Simulation summary

rev-vdW-DF2 gives the reaction RhCp(CO)2* → RhCp(CO)* + CO* on Rh(111) precovered with 7.6 CO per nm² (1.57 nm² cell) a length of the breaking Rh-C bond in the transition state of 2.53 angstrom, a ν_imag of the transition state (magnitude, slab frozen) of 84 cm^-1, a net atomic Bader charges summed over the adsorbate in the transition state of 0.34 e and a zero-point vibrational energy correction to the forward reaction barrier of 0.00 eV.